Sr2RuTaO6 in P4/mmm, No. 123
functional: r2SCAN
remark: the magnetic order is undecided
largest site-resolved magnetic moment: 0.65 Bohr magnetons
μ0M: 0.10 T
magnitude of the spin polarisation of the Fermi-level density of states: 86 %
magnetic energy difference ΔE = E_other − EFM (lowest-energy other order): 0.0 meV per magnetic atom

Fe13Pb2 in P-1, No. 2
functional: r2SCAN
largest site-resolved magnetic moment: 2.91 Bohr magnetons
μ0M: 2.02 T
magnitude of the spin polarisation of the Fermi-level density of states: 46 %
magnetic energy difference ΔE = E_other − EFM (lowest-energy other order): 72 meV per magnetic atom

La2Hg3 in Cmcm, No. 63
functional: r2SCAN
largest site-resolved magnetic moment: 0.20 Bohr magnetons
μ0M: 0.05 T
magnitude of the spin polarisation of the Fermi-level density of states: 21 %
magnetic energy difference ΔE = E_other − EFM (lowest-energy other order): 5 meV per magnetic atom

chromium tantalate (CrTaO4) in C2/m, No. 12
functional: r2SCAN+U
largest site-resolved magnetic moment: 2.38 Bohr magnetons
μ0M: 0.00 T
magnetic energy difference ΔE = E_other − EFM (lowest-energy other order): -1 meV per magnetic atom

ThFe2SiC in Cmcm, No. 63
functional: r2SCAN
largest site-resolved magnetic moment: 2.26 Bohr magnetons
μ0M: 0.00 T
magnitude of the spin polarisation of the Fermi-level density of states: 0.00 %
magnetic energy difference ΔE = E_other − EFM (lowest-energy other order): -151 meV per magnetic atom

FeCrWO6 in P42nm, No. 102
functional: r2SCAN+U
largest site-resolved magnetic moment: 3.97 Bohr magnetons
μ0M: 0.25 T
magnetic energy difference ΔE = E_other − EFM (lowest-energy other order): -73 meV per magnetic atom

GaMoO4 in I41md
functional: r2SCAN+U
largest site-resolved magnetic moment: 0.54 Bohr magnetons
μ0M: 0.00 T
magnetic energy difference ΔE = E_other − EFM (lowest-energy other order): -9 meV per magnetic atom

gadolinium(III) telluride (Gd2Te3) in Pnma, No. 62
functional: r2SCAN
remark: the magnetic order is undecided
largest site-resolved magnetic moment: 7.06 Bohr magnetons
μ0M: 0.00 T
magnetic energy difference ΔE = E_other − EFM (lowest-energy other order): -4 meV per magnetic atom

Mn6Zn2CN in P4/mmm, No. 123
functional: r2SCAN
remark: the magnetic order is undecided
largest site-resolved magnetic moment: 3.27 Bohr magnetons
μ0M: 0.54 T
magnitude of the spin polarisation of the Fermi-level density of states: 15 %
magnetic energy difference ΔE = E_other − EFM (lowest-energy other order): -18 meV per magnetic atom

Fe2CoAl in P4/nmm, No. 129
functional: r2SCAN
largest site-resolved magnetic moment: 2.79 Bohr magnetons
μ0M: 1.55 T
magnitude of the spin polarisation of the Fermi-level density of states: 19 %
magnetic energy difference ΔE = E_other − EFM (lowest-energy other order): 112 meV per magnetic atom

MnFe6Ga6 in Immm, No. 71
functional: PBEsol
largest site-resolved magnetic moment: 3.48 Bohr magnetons
μ0M: 1.00 T
magnitude of the spin polarisation of the Fermi-level density of states: 50 %
magnetic energy difference ΔE = E_other − EFM (lowest-energy other order): 54 meV per magnetic atom

NaNi2IO6 in R-3, No. 148
functional: r2SCAN+U
largest site-resolved magnetic moment: 1.68 Bohr magnetons
μ0M: 0.00 T
magnetic energy difference ΔE = E_other − EFM (lowest-energy other order): -6 meV per magnetic atom